Computed values

Q: What does rev-vdW-DF2//r²SCAN+rVV10 give for the reaction H(g) + F* → HF(g) (abstraction by a radical) at a surface Si atom on (2×1) phase of F-covered Si(001) (cell cross-section 2.36 nm² parallel to the surface) (remark: not checked against measurements)?
A: The reaction energy from separated reactants to separated products is -0.40 eV.

Q: What does rev-vdW-DF2 give for a SiCl$_{2}$SiCl$_{3}$ surface species on NiSi(010) with Ni and Si in the outermost layer (axis lengths b < a < c)?
A: The shortest Si(adsorbate)–Si(surface) bond length is 2.36 Å, the nearest surface Ni distance from adsorbate Cl is 2.29 Å, the length of the longest Cl-Si bond within the adsorbed species is 2.41 Å and the r(Si–Si) within the adsorbate is 2.36 Å.

Task: estimate the transition-state theory on HSE06-D3(BJ)//r²SCAN+rVV10 result for the reaction MeSH → SMe* + H* (by S-H scission; MeSH = methanethiol) on OH-terminated amorphous Al$_{2}$O$_{3}$ (7.2 OH nm⁻²) (1.11 nm² periodic slab, gas held at 10 Pa) (remark: r2SCAN+rVV10 missed its lab check on sticking probabilities; one patch of a glass that a learned potential made; the slab has a lower form; with estimated vibrations).
Answer: log10 of the first-order rate constant for reaction of the adsorbed species, in s⁻¹, at 250 °C 6.1

Q: What does DFT-PBEsol give for scandium-doped wurtzite AlN (33.3% of cation sites) ((0001) epitaxial film, -1% biaxial strain, alloy modeled by one Al$_{32}$Sc$_{16}$N$_{48}$ SQS) (remark: not checked against measurements)?
A: The piezoelectrically stiffened longitudinal sound velocity along the c axis is 8.69 km s⁻¹.

Q: What does r²SCAN+rVV10 on rev-vdW-DF2 geometries give for an ordered monolayer of the thiol C4H10S (R-SH → RS* + ½ H2, R = butyl) on bare Rh(111) (5.36 molecules per nm², 1 per cell) (remark: this kind of calculation missed its lab check; such changes were mostly too negative)?
A: The coating-induced work function change is -1.92 eV.

Q: What does DFT-PBEsol give for H at the Ru(0001)/β-Si$_{3}$N$_{4}$(0001) coincidence interface (1 solute per 1.58 nm², 25:3 surface unit cell match, twist angle 30°, Si$_{3}$N$_{4}$ strain 2.6% and 2.6%) (remark: not checked against measurements; an idealized interface, with no sites tried inside the Si3N4)?
A: The segregation energy from interstitial solution in bulk ruthenium to the energetically most favourable site (negative if bound) is -0.64 eV.

Q: What does DFT-PBEsol give for interfacial S at coincident Cu(111)/w-AlN(0001) (Al-terminated) (1 solute per 0.72 nm², 13:9 surface unit cell match, twist angle 13.9°, AlN strain -2.2% and -2.2%) (remark: the same calculation in r2SCAN missed its lab check; an idealized interface, with no sites tried inside the AlN; the conductor would break within itself first; includes a transfer of charge that parted faces wouldn't have)?
A: The Rice-Wang change in work of separation per solute atom, solute on the AlN fracture surface (negative if embrittling) is -3.31 eV.

Q: What does harmonic transition-state theory on r²SCAN+rVV10//rev-vdW-DF2 give for the dissociation of adsorbed CHCOH into adsorbed CCOH and H on Ru(0001) (remark: the same calculation in rev-vdW-DF2 missed its lab check on barriers)?
A: The log10 k$_{fwd}$ (s⁻¹) at 200 °C is 6.6, the log10 k$_{fwd}$ (s⁻¹) at 300 °C is 7.8, the log10 k$_{fwd}$ (s⁻¹) at 400 °C is 8.6, the 300 °C reverse rate constant per site at unit coverages, log10(k/s⁻¹) is 6.5 and the common logarithm of the reaction probability per molecule striking the surface from the gas at 300 °C is 0.0.

Q: What does RPBE on r²SCAN+rVV10 geometries give for one Pd atom on free-standing monolayer h-BN with a six-atom hole (one ring) whose 6 rim atoms each carry one H (remark: the same calculation in r2SCAN+rVV10 missed its lab check)?
A: The binding energy at the most stable site, relative to the free atom (positive = bound) is 0.64 eV, the transition-state energy for penetration relative to the free atom is -0.61 eV, the lowest-energy-site energy with respect to an adatom on the pristine monolayer is -0.16 eV and the transition-state energy of through-layer migration, adatom on the pristine layer as reference is -0.13 eV.

Task: estimate the DFT-r2SCAN result for an O atom (bonded to 1 Ga and 2 Zn at 1.81 to 1.92 Å) in amorphous Ga-Zn mixed oxide with a molar Ga-to-Zn ratio of 1:1 (no defects, quench #2) (remark: such values missed their lab check; a learned potential made the glass; the sign means little, as η is near 1).
Answer: ¹⁷O NMR quadrupolar coupling parameter C_Q 4.44 MHz and electric field gradient asymmetry parameter 0.92

Q: What does HSE06 on r²SCAN geometries give for an In atom (bonded to 6 O; 2.57 Å from the defect) at interstitial H (charge +1; as a hydroxyl; nearest metals Zn at 2.5 Å, Ga at 2.5 Å, In at 2.6 Å, Ga at 2.7 Å and In at 2.8 Å) in amorphous In-Ga-Zn oxide (In:Ga:Zn = 2:1:1) (remark: such values missed their lab check, which had only other elements; a learned potential made the glass)?
A: The C_Q(¹¹⁵In) is -59 MHz.

Q: What does r²SCAN+rVV10 give for the reaction B-O + H2O → B-OH + H-O of one molecule with one B-O bond in borosilicate glass with four B to 15 Si (modelled as Si30B8O72) (at one 1.36 Å bond picked as typical, with the attacked B bonded to 3 O, and the leaving O to 1 B and 1 Si at an angle of 150° to the bond, at the transition state) (remark: the glass is a bond-switching model)?
A: The net Bader charge of the boron atom under attack is 2.44 e, the Bader charge q(O) of the leaving atom is -1.53 e, the q$_{Bader}$(O of the molecule) is -1.36 e and the atoms-in-molecules (AIM) net charge of the transferred hydrogen is 0.65 e.

Q: What does r²SCAN+rVV10 give for the removal of one surface atom as HfF4(g) on restructured a-HfO$_{2}$ with F after substituting 2 F for each of 0.8 O atoms per nm² (simulation cell with a 1.20 nm² cross-section parallel to the surface) (remark: not checked against measurements; an upper bound; one patch of a glass that a learned potential made)?
A: The minimum removal energy over the sites sampled, any ligands coming from the surface is 4.71 eV.

Q: What does rev-vdW-DF2 give for Al(C$_{2}$H$_{5}$)F$_{2}$ on the Al-terminated (110) surface of Al$_{3}$Ti?
A: The nearest surface Ti distance from adsorbate Al is 2.85 Å, the shortest Al(adsorbate)–Al(surface) bond length is 2.85 Å, the nearest surface Al distance from adsorbate F is 1.88 Å, the r(Al–C) within the adsorbate is 1.97 Å, the r(C–C) within the adsorbate is 1.53 Å and the r(Al–F) within the adsorbate is 1.87 Å.

Q: What does r²SCAN+rVV10 give for missing O atom near the interface of amorphous SiO$_{2}$ with amorphous InGaZnO$_{4}$, atomistic model 2 (1.8 Å into the amorphous SiO2 from interface 1, total charge 0, reaction: Si-Si + H2 → Si-H + H-Si) (remark: one path at one site in one model; not checked against measurements)?
A: The E$_{IS}$ relative to neutral site + H$_{2}$(g) is -0.01 eV, the ΔE$_{TS}$ vs. neutral site + H$_{2}$(g) is 1.54 eV and the formation energy of the final state from the neutral site and gas-phase H$_{2}$ is -1.85 eV.

Q: What does r²SCAN ΔSCF on r²SCAN+rVV10 geometries give for a surface Al atom (bonded to 6 Ni and 4 Al, and to O of the adsorbate; level with the adsorbate-free surface's top heavy atom; one of 2 alike) beside intact adsorbed OH on clean NiAl(110) slab (θ = 1.08 nm⁻²) (remark: its lab check passed, but had no case like this; its calibration, in a metal, may not carry over)?
A: The binding energy of the Al 2p3/2 photoemission line (zero at the Fermi level, calibrated using one measured line) is 72.91 eV.

Q: What does HSE06-D3//r²SCAN+rVV10 give for CN adsorbed on α-cristobalite SiO$_{2}$(101) with 4.9 × 10¹⁴ single silanols per cm² (coverage 0.61 × 10¹⁴ cm⁻², molecular state) (remark: the same calculation in r2SCAN+rVV10 missed its lab check; at best metastable, as a reacted form is lower in r2SCAN+rVV10)?
A: The adsorption energy (negative if bound) is -0.62 eV.

Task: estimate the DFT-r2SCAN result for a free-standing 1.11 nm thick (111) film of Ir in Fm-3m (5 atomic layers, with 7.8 N atoms/nm² adsorbed in an ordered layer on the top face, 300 K, current along [1-21]) (remark: not checked against measurements; the adsorbed layer is unstable against desorbing as molecules).
Answer: ballistic conductance per unit width at E − E$_{F}$ = -0.2 eV 20.2 G₀/nm, ballistic conductance per unit width at E − E$_{F}$ = -0.1 eV 21.0 G₀/nm, ballistic conductance per unit width at E − E$_{F}$ = +0.1 eV 20.0 G₀/nm and ballistic conductance per unit width at E − E$_{F}$ = +0.2 eV 20.4 G₀/nm

Q: What does RPBE//rev-vdW-DF2 give for C$_{6}$H$_{6}$-covered Mo(321) (1.11 nm² of surface per periodic cell) (remark: not checked against measurements)?
A: The average adsorption energy per adsorbate at a coverage of 0.9 nm⁻² (negative if bound) is -0.96 eV, the average adsorption energy per adsorbate at a coverage of 1.8 nm⁻² (negative if bound) is -0.92 eV, the average adsorption energy per adsorbate at a coverage of 2.7 nm⁻² (negative if bound) is -0.31 eV and the average adsorption energy per adsorbate at a coverage of 3.6 nm⁻² (negative if bound) is 0.37 eV.

Q: What does LAK on r²SCAN geometries give for an O atom (bonded to 3 In and 1 Zn; 2.87 Å from the defect) at an O vacancy holding two H (charge +2; as one H on metal and a hydroxyl; the missing O was bonded to 2 In and 2 Zn; nearest metals Zn at 1.8 Å, In at 2.1 Å, In at 2.4 Å, Zn at 3.0 Å and Ga at 3.4 Å) in amorphous In-Ga-Zn oxide (In:Ga:Zn = 1:1:2) (remark: such values missed their lab check; a learned potential made the glass)?
A: The ¹⁷O NMR quadrupolar coupling parameter C_Q is 1.57 MHz.

Q: What does scalar-relativistic Hartree-Fock give for an isolated pair of neutral He and Fe atoms (lowest electronic state found, head-on collision, by centre-of-mass energy) (remark: not checked against measurements)?
A: The distance of closest approach at 1000 eV is 0.2194 Å and the distance of closest approach at 3000 eV is 0.1179 Å.

Q: What does binary-encounter-Bethe (BEB) theory on Hartree-Fock orbitals with an ωB97M-V threshold give for gaseous i-C3F7 (name: heptafluoroisopropyl radical) (remark: not checked against measurements)?
A: The total electron-impact ionization cross section at 12 eV is 0.0460 Å², the total electron-impact ionization cross section at 15 eV is 0.160 Å², the total electron-impact ionization cross section at 20 eV is 0.548 Å², the total electron-impact ionization cross section at 30 eV is 3.24 Å², the total electron-impact ionization cross section at 50 eV is 7.09 Å² and the total electron-impact ionization cross section at 70 eV is 8.97 Å².

Q: What does PBEsol (partly with r²SCAN force constants) + T-matrix and Boltzmann transport give for substitutional Si on the Al site ($\mathrm{Si_{Al}}$) in AlSb (charge state +1, free-carrier scattering neglected, defect concentration 1 × 10²⁰ cm⁻³, T = 300 K, RTA) (remark: the same calculation in r2SCAN missed its lab check on dopants that give free carriers; the defect's scattering is probably a little low)?
A: The frequency below which phonons contribute 50% of κ$_{L}$ is 1.2 THz and the phonon mean-free-path threshold below which 50% of heat conduction occurs is 570 nm.

Task: estimate the ωB97X-D3(BJ) result for gaseous HfCp2(NH2) (name: amidobis(cyclopentadienyl)hafnium).
Answer: stockholder (Hirshfeld) charge on Hf 0.39 e, Hirshfeld charge per Cp ligand -0.09 e, stockholder (Hirshfeld) charge on the amido ligand -0.22 e, Hirshfeld atomic spin population of hafnium 0.72, Hirshfeld spin population on each cyclopentadienyl ligand 0.14 and Hirshfeld spin on NH2 0.01